InP₀.₉₃₃N₀.₀₆₇ (#186), configurationally random alloy; r2SCAN+rVV10; formation energy -0.31 eV/atom
cubic PuAcCs₂O₆ (#225), Ac–Cs antisite pair, charge: 0; DFT-r2SCAN; energy to exchange two nearby atoms 1.12 eV
Cs2NaCrF6 (R-3m), (01-12) surface, ending in Cs over F; r2SCAN+U; filled surface states above valence top 0.13 eV; tensile surface stress averaged over directions 0.3 N/m
orthorhombic ordered Ba₁.₅Ca₀.₅Si (#72), holmium-for-calcium substitution, under the most favorable growth conditions for the defect; r2SCAN with HSE06 band edges (remark: further charges may be stable); formation energy with Fermi level in mid gap -0.09 eV
hexagonal Ni₃Cs₂S₄ (#194), oxygen-for-sulfur substitution, Wyckoff 4e, fractional coordinates (0, 0, 0.15), defect formation energy minimized over allowed chemical potentials; r2SCAN+rVV10 with HSE06 band edges; formation energy with Fermi level at valence band top (charge +1) 0.68 eV; formation energy with Fermi level at valence band top (charge 0) 0.78 eV
Ag2SeF6 (P42/mnm), Ag vacancy; r2SCAN with HSE06 band edges (remark: further charges may be stable; By its imaginary polar vibration the perfect crystal would distort at 0 K, and these numbers are for the undistorted form; Its formation energy is below zero at every Fermi level, so either the crystal takes up this defect in bulk, or a competing phase that would limit it isn't listed); unpaired electrons (charge 0) 1; unpaired electrons (charge -1) 0.00
α-quartz SiO2 (P3221), S on O's site next to Sn on Si's site; DFT-r2SCAN; transition level above valence band (+1/0) 0.60 eV
(100) monoclinic Sm₂C₃N₆ surface (#12), outermost layer N, subsurface C; DFT-r2SCAN (remark: 4f levels left out); filled surface states above valence top 0.24 eV; tensile surface stress averaged over directions 1.5 N/m